DFT results

With r2SCAN meta-GGA, we obtain for ScBS3 (C2/m) a ⟨dNN⟩ (Sc site, 8-fold coordination) of 2.749 Å.

With r2SCAN meta-GGA, we obtain for LiSc2TaO6 (P21/c) a ⟨dNN⟩ (Sc site, 8-fold coordination) of 2.351 Å.